DFT results

amorphous Al2O3 with 7.2 OH per nm², reaction C10H23Si* + H2 → C10H24Si + H* at a full inhibitor layer of (dimethylamino)dimethyl(octyl)silane (bound by SiMe2(nOct)(NMe2) + H* → SiC10H23* + C2H7N; 2.7 per nm²), 1.11 nm² cell by r2SCAN+rVV10 (remark: crowded by its periodic images; one patch of a glass that a learned potential made; the slab has a lower form) → Si–H separation at the saddle point for the bond that forms 1.75 Å, H–O separation at the saddle point for the bond that forms 1.10 Å, transition-state distance of the cleaved H-H bond 1.16 Å, d_TS(Si–O) of the bond cleaved in the reaction 1.82 Å, lower bound on the magnitude of the imaginary vibrational frequency at the transition state 814 cm^-1